Computed values

B2NP (space group P3m1) by r2SCAN meta-GGA (remark: doubtful: it includes the strain energy of another functional's geometry) → formation enthalpy -0.32 eV atom⁻¹
Sb2Te3 (space group R-3m) by MACE-MPA-0+D3(BJ) (machine-learned potential) → formation enthalpy -0.14 eV atom⁻¹; vs experimental value: formation enthalpy = -56.5 kJ/mol (rhombohedral, 298 K)